DFT results

1. BeSe in P63mc, neutral Be interstitial, under -3% of biaxial strain in the (0001) plane, 36-atom cell, Se-rich: MACE-MPA-0+D3(BJ) (machine-learned potential) E<sub>f</sub> 3.59 eV
2. In<sub>2</sub>SbBi in R3m, rhombohedral, neutral Sb antisite on the Bi site (SbBi), biaxial ε<sub>∥</sub> = +0.8% in (0001) ({111} in cubic indices), 28 atoms/cell, μ<sub>i</sub> from the pure elements: LDA (remark: doubtful: it includes the strain energy of another functional's geometry) E<sub>f</sub> -0.18 eV
3. TaNb<sub>2</sub>N<sub>3</sub> in P-6m2, hexagonal, neutral vacancy on the Ta sublattice (VTa), 24 atoms per supercell, pure elements as reference: AM05 (remark: doubtful: it includes the strain energy of another functional's geometry) E<sub>f</sub> 4.30 eV
4. InGaAlP<sub>3</sub> in Cm, monoclinic, neutral vacancy on the P sublattice (VP) (next to 1 Al, 1 Ga and 2 In), 36 atoms per supercell, pure elements as reference: PET-OMat-S+D3(BJ) (machine-learned potential) E<sub>f</sub> 2.53 eV
5. In<sub>2</sub>Ga<sub>4</sub>P<sub>3</sub>Sb<sub>3</sub> in Pmm2, orthorhombic, neutral vacancy on the Sb sublattice (VSb) (site 2 of 2), 24 atoms per supercell, pure elements as reference: r2SCAN+D4 (remark: doubtful: it includes the strain energy of another functional's geometry) E<sub>f</sub> 2.30 eV
6. PbS2 in I4/mcm, neutral S interstitial, 24-atom cell, S-rich: PBEsol E<sub>f</sub> 1.40 eV
7. hafnium(IV) selenide (HfSe<sub>2</sub>) in P-3m1, trigonal, neutral vacancy on the Se sublattice (VSe), Hf-rich chemical potentials, 27 atoms per supercell, biaxial ε<sub>∥</sub> = -1.5% in (0001): optB88-vdW (remark: doubtful: it includes the strain energy of another functional's geometry) E<sub>f</sub> 1.47 eV
8. NaSi<sub>2</sub>N<sub>3</sub> in Cm, monoclinic, neutral vacancy on the Na sublattice (VNa), 36 atoms per supercell, pure elements as reference: PET-OMat-S (machine-learned potential) E<sub>f</sub> 2.06 eV
9. In4TeSe2S in R3m, neutral In vacancy (site 3 of 4), 32-atom cell, from the pure elements: MACE-MPA-0 (machine-learned potential) (remark: doubtful: it includes the strain energy of another functional's geometry) E<sub>f</sub> 1.56 eV
10. KCaCO<sub>3</sub>F in P-6m2, hexagonal, neutral vacancy on the Ca sublattice (VCa), 28 atoms per supercell, pure elements as reference: PBE E<sub>f</sub> 9.56 eV
11. NiAs-type platinum monobismuthide, neutral Pt antisite on the Bi site (PtBi), 32-atom supercell, Pt-rich conditions: PET-OMat-S (machine-learned potential) E<sub>f</sub> 0.87 eV
12. GeBi<sub>2</sub>Te<sub>4</sub> in R3m, rhombohedral, neutral vacancy on the Te sublattice (VTe) (next to 3 Bi and 3 Ge), 28 atoms per supercell, pure elements as reference: rVV10 E<sub>f</sub> 1.73 eV
13. GeSi<sub>3</sub>O<sub>8</sub> in C2/m, monoclinic, neutral vacancy on the Si sublattice (VSi) (site 2 of 2), 36 atoms per supercell, pure elements as reference: PBEsol E<sub>f</sub> 14.51 eV
14. Mg<sub>2</sub>CdZnO<sub>4</sub> in Cm, monoclinic, neutral vacancy on the Zn sublattice (VZn), 32 atoms per supercell, pure elements as reference: PET-OMat-S+D3(BJ) (machine-learned potential) E<sub>f</sub> 5.83 eV
15. gamma-gallium monoselenide in R3m, rhombohedral, neutral H interstitial (H<sub>i</sub>), 28-atom supercell, Ga-rich conditions: PBE+D3(BJ) E<sub>f</sub> 1.54 eV
16. GeSi<sub>5</sub>N<sub>8</sub> in I-4, tetragonal, neutral interstitial N (N<sub>i</sub>), 28 atoms per supercell, pure elements as reference: r2SCAN+D3(BJ)-ATM (remark: doubtful: it includes the strain energy of another functional's geometry) E<sub>f</sub> 4.12 eV
17. hafnium germanate (HfGeO<sub>4</sub>) in I4<sub>1</sub>/a, tetragonal, neutral Ge antisite on the Hf site (GeHf), 24 atoms per supercell, pure elements as reference: SevenNet-l3i5 (machine-learned potential) E<sub>f</sub> 8.11 eV
18. Mg<sub>4</sub>InSb in R-3m, rhombohedral, neutral Mg antisite on the In site (MgIn), 24 atoms per supercell, pure elements as reference: PBE E<sub>f</sub> 1.20 eV
19. HfSnSSe<sub>3</sub> in P3m1, trigonal, neutral vacancy on the S sublattice (VS), 24 atoms per supercell, pure elements as reference: PBE+D3(BJ) E<sub>f</sub> 4.34 eV
20. MgCu2-type HfMo<sub>2</sub>, neutral vacancy on the Hf sublattice (VHf), 24-atom supercell, Mo-rich conditions: r²SCAN E<sub>f</sub> 5.33 eV
21. HgZnSSe in R3m, neutral Hg vacancy (site 2 of 4), 48-atom cell, from the pure elements: LDA (remark: doubtful: it includes the strain energy of another functional's geometry) E<sub>f</sub> 2.26 eV
22. rock-salt magnesium monoxide, neutral vacancy on the O sublattice (VO), 54-atom supercell, Mg-rich conditions: AM05 (remark: doubtful: it includes the strain energy of another functional's geometry) E<sub>f</sub> 1.35 eV
23. PtSeTe in P3m1, neutral Se-on-Pt antisite, 27-atom cell, from the pure elements: PET-OMat-S (machine-learned potential) E<sub>f</sub> 1.79 eV
24. CoAl2 in P-3m1, neutral H interstitial, 27-atom cell, Co-rich: PET-OMat-S (machine-learned potential) E<sub>f</sub> 0.07 eV
25. NaCl-type strontium monosulfide, neutral Li interstitial (Li<sub>i</sub>), 32-atom supercell, S-rich conditions: PBE E<sub>f</sub> 1.11 eV
26. Al<sub>2</sub>AsP in P-4m2, tetragonal, neutral vacancy on the P sublattice (VP), 32 atoms per supercell, pure elements as reference: rSCAN (remark: doubtful: it includes the strain energy of another functional's geometry) E<sub>f</sub> 5.00 eV
27. Ge3Si in P3m1, neutral Ge-on-Si antisite, 36-atom cell, Ge-rich: MACE-MPA-0 (machine-learned potential) E<sub>f</sub> -0.02 eV
28. MgW in Cmmm, orthorhombic, neutral vacancy on the W sublattice (VW), Mg-rich chemical potentials, 36 atoms per supercell, biaxial ε<sub>∥</sub> = -1.5% in (001): PBEsol E<sub>f</sub> 2.82 eV
29. In3GaTeSe3 in P3m1, neutral Ga-on-Te antisite, 32-atom cell, from the pure elements: PBE+D3(BJ) (remark: doubtful) E<sub>f</sub> 1.78 eV
30. spinel cadmium selenochromite, neutral Cd antisite on the Cr site (CdCr), 28 atoms per supercell, pure elements as reference: PBEsol E<sub>f</sub> 0.98 eV
31. NbMoCN in P3m1, trigonal, neutral vacancy on the C sublattice (VC), 36 atoms per supercell, pure elements as reference: PBE (remark: doubtful: it includes the strain energy of another functional's geometry) E<sub>f</sub> 0.80 eV
32. ZrTiSi<sub>4</sub> in Amm2, orthorhombic, neutral vacancy on the Si sublattice (VSi) (site 4 of 4), 30 atoms per supercell, pure elements as reference: MACE-MPA-0 (machine-learned potential) E<sub>f</sub> 1.84 eV